DFT results

crystal, space group, theory, result
LiBeN, P21/c, r²SCAN, electronic part of the relative permittivity at the r²SCAN level 4.11
rhombohedral BiAlO3, "R3c, No. 161", "strained cells' levels (r2SCAN, without spin-orbit coupling)", hole deformation potential 1.4 eV